Calculated properties

[r2SCAN] reduced-density amorphous InGaZnO4 (ρ = 5.24 g cm⁻³), Ga atom (bonded to 4 O; 2.25 Å from the defect) at an O vacancy (charge +2; the missing O was bonded to 2 Ga and 1 Zn; nearest metals Ga at 2.2 Å, Zn at 2.3 Å, Ga at 2.6 Å, Zn at 3.0 Å and Ga at 3.3 Å) (remark: such values missed their lab check; a learned potential made the glass; the structure isn't a minimum in HSE06; includes a lasting rearrangement of the glass): ⁷¹Ga quadrupole coupling C_Q (eQV_zz/h) = 19.2 MHz, quadrupolar asymmetry parameter ηQ = 0.61